Formula  Symmetry  Case  Theory  Remark  Result
free-standing (110) slab of tetragonal (P42/nmc) Hf0.5Zr0.5O2 with 2 cation layers  -  hkl in the 3.6 × 3.6 × 5.2 Å setting, alternating-plane Hf/Zr ordering, in-plane lattice free to relax, areas as cut from the crystal, unpassivated  HSE06 on r²SCAN+rVV10 geometries  not checked against measurements; the film left that phase as it relaxed, and what it became depends on the search; the k-mesh can miss a band edge  ionization energy averaged over both surfaces 9.44 eV; χ (mean of both faces) 2.97 eV; computed energy band gap (counting any surface states) 6.47 eV
first intermediate in the aqueous oxidation of the Si-Si bond of SiF3-SiH2F (a cluster model of silicon) by H2O2  -  3 further explicit waters, etchant at 1 mol/L, multistep oxidation; at this point: with the bond whole  B3LYP-D4/C-PCM  -  length of the Si–Si bond to the leaving group 2.325 Å
gaseous gallium triiodide (GaI3)  -  Ga atom (bonded to 3 I), isolated molecular species  all-electron r²SCAN ΔSCF on r²SCAN+rVV10 geometries  its lab check passed, but lacked some of these elements  ΔBE(Ga 2p3/2) relative to Ga bonded to 3 C in GaMe3(g) 1.97 eV
monoclinic ZrO2  P21/c  Y on Zr's site, charge 0, spin 1/2, about C1 symmetry, nucleus: Y with 7 O at 2.17 to 2.37 Å, part of the defect, 2.37 Å from the atom with the most spin  r²SCAN on HSE06 geometries  a lower, rearranged state exists  atomic spin population (Voronoi partitioning) -0.006 electrons